DFT results

Sr₃SeTe₂ (P3̄m1)
functional: HSE
calculated smallest valence-to-conduction band gap at the same k-point: 3.245 eV